First-principles data

a freestanding 6-cation-layer (100) slab cleaved from bulk C2/m β-Ga2O3 (2×1 surface cell of 35 Å² with 1 Sc on Ga sites in the outermost cation layer, unterminated, Miller indices referred to a 12.2 × 3.0 × 5.8 Å cell) was studied in r2SCAN on r2SCAN+rVV10 geometries (remark: the same calculation in r2SCAN+rVV10 missed its lab check), where its segregation energy from the film's middle (negative if favorable) equals -0.200 eV per Sc.

a Pca2_1 Hf0.5Zr0.5O2 (100) slab in vacuum (6 cation layers) (polar axis c, Hf and Zr in alternating planes, 1×2 cell, bare, doped with 2 Sc for Hf and 1 O vacancy per 51 Å² cell, dopants in the second cation layer at the face with the lower vacuum level before doping) was studied in r2SCAN on r2SCAN+rVV10 geometries (remark: the same calculation in r2SCAN+rVV10 missed its lab check; the doped film is only metastable; the doped film is only metastable with the dopants in the middle; includes a rearrangement of a face with the dopants in the middle), where its segregation energy from the film's middle (negative if favorable) equals -0.085 eV per Sc.